DFT results

rVV10 gives Y5C (R-3m) a ΔHf of -0.14 eV/atom. PBEsol+DMFT predicts that tetragonal Ru2ScSi2 (I4/mmm) has a long-time d-shell moment in the paramagnet (maximum over sites) of 0.040 μ_B, a max. instantaneous d moment of 1.408 μ_B and a quasiparticle mass enhancement of 1.065. SG4 gives rhombohedral PtAg2F6 (R-3) (remark: doubtful) a hole effective mass mh* harmonically averaged over directions of 4.591 m0. SevenNet-l3i5 (machine-learned potential) predicts that monoclinic V2TiCN2 (Cm) (remark: without LO-TO splitting) has a maximum zone-center phonon frequency (no LO-TO splitting) of 688 1/cm. r²SCAN predicts that monoclinic WNb3Ta2C4 (Pm) has a bulk modulus B of 281 GPa. r²SCAN gives tetragonal CdRb2GeSe4 (I-42m) (using the K2CdGeSe4 cell parameters) (remark: without LO-TO splitting) a maximum zone-center phonon frequency (no LO-TO splitting) of 276 1/cm. SevenNet-l3i5 (machine-learned potential) predicts that trigonal AlGa3PAs3 (P3m1) has an atomic volume of 22.9 Å3/atom. PET-OMat-S (machine-learned potential) predicts that monoclinic Pd3Ni3Na4 (Cm) has a shear sound speed (polycrystalline) of 2.058 km s⁻¹ and an elastic Debye temperature θD of 255.8 K. HSE12 predicts that tetragonal CdPt5 (P4/mmm) has a softest optical mode frequency at q = 0 (negative if unstable) of -52.59 1/cm. SevenNet-l3i5+D3(BJ) (machine-learned potential) gives monoclinic SO3 (P2_1/c) (remark: without LO-TO splitting) a maximum zone-center phonon frequency (no LO-TO splitting) of 1431 1/cm. LAK predicts that trigonal In2Al2AsBi3 (P3m1) has a ΔHf of -0.09 eV/atom. PET-MAD-S 1.6 (machine-learned potential) gives CsLiHgF6 (P3m1) an atomic volume of 19.3 Å3/atom. PBEsol predicts that cubic TiBa6O8 (Fm-3m) has an atomic volume of 19.6 Å3/atom. r²SCAN gives hexagonal AlLuCO (P6_3mc) a density of 7.516 g/cc, an average nearest-neighbor distance of 1.982 Å, a lattice constant a of 3.362 Å, a lattice parameter c of 10.38 Å and a mean Lu-site bond distance (CN = 6) of 2.349 Å. PBEsol predicts that cubic LiNa2Sb (F-43m) has a single-crystal elastic constant C44 of 21.69 GPa, a Voigt-Reuss-Hill Poisson ratio ν_VRH of 0.271, a polycrystalline longitudinal sound velocity of 3.758 km s⁻¹, a shear sound speed (polycrystalline) of 2.106 km s⁻¹ and an elastic Debye temperature θD of 246.8 K. GFN1-xTB (tight binding) predicts that rhombohedral InB5P6 (R3) has a single-crystal elastic constant C44 of 67.35 GPa, a Voigt-Reuss-Hill Poisson ratio ν_VRH of 0.240, a Vickers hardness (empirical model) of 11.98 GPa, a polycrystalline longitudinal sound velocity of 8.153 km s⁻¹, a shear sound speed (polycrystalline) of 4.769 km s⁻¹ and an elastic Debye temperature θD of 652.2 K.